DFT results

Task: estimate the AM05 result for RuNiSi4 (R-3m) (under 12 GPa pressure).
Answer: average DOS within approximately ±0.2 eV of the Fermi level 0.302 states/eV per atom